According to MACE-MPA-0 (machine-learned potential), BaCaCu8As4 [C2/m] has a polycrystalline shear modulus in the Voigt-Reuss-Hill approximation of 14.15 GPa, a Young's modulus (Voigt–Reuss–Hill average) of 38.94 GPa, a Voigt-Reuss-Hill Poisson ratio ν_VRH of 0.376, a vL (polycrystal) of 3.325 km s⁻¹, a vt (polycrystal) of 1.481 km s⁻¹ and a Debye characteristic temperature from elastic data of 189.4 K.
At the PET-OMat-S (machine-learned potential) level, AlIrSc [P-62m] (remark: doubtful: it relaxed to a cell whose proportions differ from the given one's by over 8%) shows a polycrystalline shear modulus in the Voigt-Reuss-Hill approximation of 24.65 GPa, a Young's modulus (Voigt–Reuss–Hill average) of 69.67 GPa, a C11 of 155.9 GPa, a C12 of 118.3 GPa, a C13 of 126.7 GPa and a C33 of 150.4 GPa.
According to PET-MAD-S 1.6 (machine-learned potential), Ba2Li2HfS5 [C2/m] has a polycrystalline shear modulus in the Voigt-Reuss-Hill approximation of 28.58 GPa, a Young's modulus (Voigt–Reuss–Hill average) of 71.14 GPa, a Voigt-Reuss-Hill Poisson ratio ν_VRH of 0.244, a vL (polycrystal) of 4.355 km s⁻¹, a vt (polycrystal) of 2.533 km s⁻¹ and a Debye characteristic temperature from elastic data of 292.6 K.
At the PBEsol+D3(BJ) level, ordered Mg0.5Cd0.5Se [P-4m2] shows a polycrystalline shear modulus in the Voigt-Reuss-Hill approximation of 13.66 GPa, a Young's modulus (Voigt–Reuss–Hill average) of 37.75 GPa, a C11 of 77.10 GPa, a C12 of 36.28 GPa and a C13 of 47.88 GPa.
At the HSE level, PbPtTi [F-43m] shows a polycrystalline shear modulus in the Voigt-Reuss-Hill approximation of 51.16 GPa, a Young's modulus (Voigt–Reuss–Hill average) of 137.1 GPa, a C11 of 201.3 GPa, a C12 of 113.6 GPa, a C44 of 56.71 GPa and a Voigt-Reuss-Hill Poisson ratio ν_VRH of 0.340.
At the rVV10 level, La2SiBr2 [R-3m] shows a polycrystalline shear modulus in the Voigt-Reuss-Hill approximation of 15.19 GPa, a Young's modulus (Voigt–Reuss–Hill average) of 38.67 GPa, a C11 of 67.30 GPa, a C12 of 19.96 GPa and a C13 of 16.20 GPa.
At the vdW-DF2 level, AsAt3 [R-3] shows a polycrystalline shear modulus in the Voigt-Reuss-Hill approximation of 4.95 GPa, a Young's modulus (Voigt–Reuss–Hill average) of 12.35 GPa, a C11 of 18.91 GPa, a C12 of 5.64 GPa and a C13 of 4.29 GPa.
At the MACE-MPA-0 (machine-learned potential) level, Fe2VTiTa4 [P4/mmm] shows a polycrystalline shear modulus in the Voigt-Reuss-Hill approximation of 69.51 GPa, a Young's modulus (Voigt–Reuss–Hill average) of 188.1 GPa, a C11 of 317.6 GPa, a C12 of 153.1 GPa, a C13 of 162.9 GPa and a C33 of 333.9 GPa.
At the EAM (force field) level, NiPtCo3Cu5 [P4mm] shows a polycrystalline shear modulus in the Voigt-Reuss-Hill approximation of 59.57 GPa, a Young's modulus (Voigt–Reuss–Hill average) of 158.1 GPa, a C11 of 255.9 GPa, a C12 of 74.28 GPa, a C13 of 128.9 GPa and a C33 of 194.3 GPa.
At the PET-OMAD-S (machine-learned potential) level, BiIn4 [P-3m1] shows a polycrystalline shear modulus in the Voigt-Reuss-Hill approximation of 6.52 GPa, a Young's modulus (Voigt–Reuss–Hill average) of 18.63 GPa, a ΔE relative to C2/m of 21.15 meV atom⁻¹, a Voigt-Reuss-Hill Poisson ratio ν_VRH of 0.428, a vL (polycrystal) of 2.500 km s⁻¹ and a vt (polycrystal) of 0.889 km s⁻¹.
At the PET-OMat-S (machine-learned potential) level, Ru8W [I4/mmm] shows a polycrystalline shear modulus in the Voigt-Reuss-Hill approximation of 150.2 GPa, a Young's modulus (Voigt–Reuss–Hill average) of 383.7 GPa, a C11 of 528.9 GPa, a C12 of 108.7 GPa, a C13 of 227.1 GPa and a C33 of 406.3 GPa.
According to SevenNet-0 (machine-learned potential), TiVPt14 [Imm2] has a polycrystalline shear modulus in the Voigt-Reuss-Hill approximation of 44.53 GPa, a Young's modulus (Voigt–Reuss–Hill average) of 126.0 GPa, a Voigt-Reuss-Hill Poisson ratio ν_VRH of 0.415, a vL (polycrystal) of 4.029 km s⁻¹, a vt (polycrystal) of 1.533 km s⁻¹ and a Debye characteristic temperature from elastic data of 207.7 K.
According to PET-MAD-S 1.6 (machine-learned potential), HgPb3Te4 [P4/mmm] has a polycrystalline shear modulus in the Voigt-Reuss-Hill approximation of 19.01 GPa, a Young's modulus (Voigt–Reuss–Hill average) of 49.10 GPa, a C11 of 65.59 GPa, a C12 of 39.55 GPa, a C13 of 16.58 GPa and a C33 of 77.25 GPa.
At the GGA-PBEsol level, K9NTe3 [Pm-3m] shows a polycrystalline shear modulus in the Voigt-Reuss-Hill approximation of 7.89 GPa, a Young's modulus (Voigt–Reuss–Hill average) of 20.37 GPa, a C11 of 27.19 GPa, a C12 of 10.76 GPa and a C44 of 7.68 GPa.
At the PET-OMat-S (machine-learned potential) level, Ga2Ir3Ti5 [P3m1] shows a polycrystalline shear modulus in the Voigt-Reuss-Hill approximation of 61.56 GPa, a Young's modulus (Voigt–Reuss–Hill average) of 161.6 GPa, a C11 of 211.2 GPa, a C12 of 90.28 GPa, a C13 of 107.1 GPa and a C33 of 278.4 GPa.
According to PET-MAD-S 1.6 (machine-learned potential), ordered Ga0.8Al0.2P0.4As0.6 [Imm2] has a polycrystalline shear modulus in the Voigt-Reuss-Hill approximation of 43.48 GPa, a Young's modulus (Voigt–Reuss–Hill average) of 107.9 GPa, a Voigt-Reuss-Hill Poisson ratio ν_VRH of 0.240, a Vickers hardness (empirical model) of 6.566 GPa, a vL (polycrystal) of 5.309 km s⁻¹ and a vt (polycrystal) of 3.103 km s⁻¹.